carbon interstitial (C_i) in the vicinity of the SiO₂–4H-SiC(11̄00) interface, 2.4 Å into 4H-SiC from interface 1, bonded to 1 C + 2 Si at charge +2 and to 1 C + 3 Si at charge -2 by DFT-r2SCAN (remark: one site in one model; its depth differs with its charge; the same calculation in HSE06 missed its lab check) => transition level above valence band of 4H-SiC (+2/+1) 0.47 eV, transition level above valence band of 4H-SiC (-1/-2) 2.47 eV